DFT-r2SCAN run on BAs (F-43m), Cd on B's site at the B core of the 30° Shockley partial, Burgers vector 1/6⟨112⟩, line along ⟨110⟩, glide plane (111), core structure: glide set, with its core atoms paired along the line, one defect per 13.5 Å of line finished: shortest interatomic distance to Cd at the core in charge state -1 = 2.42 Å, Löwdin Q(Cd), core site, charge state -1 = 1.32 e, distance of the lowest-energy site from the dislocation core centre, charge state -1 = 2.9 Å, ΔV/V (Voronoi) of its most favorable site in the clean core (q = -1) = 6.6 %